crystal  case  functional  remark  result
free-standing (111) slab of polar orthorhombic (Pca21) HfO2 with 4 cation layers  polar axis: c, cell area: 45 Å², adsorbed H2O: 4 per face, H⁺ moved from positive to negative face: 1  r2SCAN+rVV10  not checked against measurements  mean cation Bader charge in cation layer 1 (counted from the polarization's positive face) 2.66 e; mean cation Bader charge in cation layer 2 (counted from the polarization's positive face) 2.66 e; mean cation Bader charge in cation layer 3 (counted from the polarization's positive face) 2.66 e; mean cation Bader charge in cation layer 4 (counted from the polarization's positive face) 2.66 e
a free-standing (110) film of 8 cation layers cut from monoclinic (P21/c) Hf0.5Zr0.5O2  Hf and Zr in alternate planes, with 5 H2O taken up on each face per 38 Å² cell  r2SCAN+rVV10  not checked against measurements; some molecules are loosely bound and turn easily; sensitive to the arrangement of H  mean cation Bader charge in cation layer 1 (counted from the face with the higher vacuum level) 2.68 e; mean cation Bader charge in cation layer 2 (counted from the face with the higher vacuum level) 2.67 e; mean cation Bader charge in cation layer 3 (counted from the face with the higher vacuum level) 2.67 e; mean cation Bader charge in cation layer 4 (counted from the face with the higher vacuum level) 2.66 e; mean cation Bader charge in cation layer 5 (counted from the face with the higher vacuum level) 2.66 e; mean cation Bader charge in cation layer 6 (counted from the face with the higher vacuum level) 2.67 e
free-standing (001) slab of polar orthorhombic (Pca21) ZrO2 with 2 cation layers  polar axis ∥ c, bare, relaxed in-plane cell, as-cut areas, +/− faces defined by as-cut P  r2SCAN+rVV10  not checked against measurements; the film left that phase as it relaxed, and what it became depends on the search  mean cation Bader charge in cation layer 1 (counted from the polarization's positive face) 2.61 e; mean cation Bader charge in cation layer 2 (counted from the polarization's positive face) 2.61 e
isolated slab of 8 cation layers cleaved from bulk brookite TiO2 parallel to (100)  Miller indices referred to a 9.2 × 5.4 × 5.1 Å cell, clean surface  r2SCAN+rVV10  not checked against measurements  mean cation Bader charge in cation layer 1 (counted from the surface, mean of both faces) 2.24 e; mean cation Bader charge in cation layer 2 (counted from the surface, mean of both faces) 2.35 e; mean cation Bader charge in cation layer 3 (counted from the surface, mean of both faces) 2.35 e; mean cation Bader charge in cation layer 4 (counted from the surface, mean of both faces) 2.35 e
freestanding (11-20)-oriented film of wurtzite ZnO (P63mc, 10 cation layers thick)  H2O uptake: 1 per 29 Å² per face  r2SCAN+rVV10  not checked against measurements  mean cation Bader charge in cation layer 1 (counted from the surface, mean of both faces) 1.24 e; mean cation Bader charge in cation layer 2 (counted from the surface, mean of both faces) 1.26 e; mean cation Bader charge in cation layer 3 (counted from the surface, mean of both faces) 1.26 e; mean cation Bader charge in cation layer 4 (counted from the surface, mean of both faces) 1.27 e; mean cation Bader charge in cation layer 5 (counted from the surface, mean of both faces) 1.27 e
freestanding (0001)-oriented film of wurtzite GaN (P63mc, 10 cation layers thick)  (2×2) surface cell of 35 Å², F⁻ added to the positive face and H⁺ to the negative face, 3 of each  r2SCAN+rVV10  not checked against measurements  mean cation Bader charge in cation layer 1 (counted from the polarization's positive face) 1.76 e; mean cation Bader charge in cation layer 2 (counted from the polarization's positive face) 1.62 e; mean cation Bader charge in cation layer 3 (counted from the polarization's positive face) 1.62 e; mean cation Bader charge in cation layer 4 (counted from the polarization's positive face) 1.62 e; mean cation Bader charge in cation layer 5 (counted from the polarization's positive face) 1.62 e; mean cation Bader charge in cation layer 6 (counted from the polarization's positive face) 1.62 e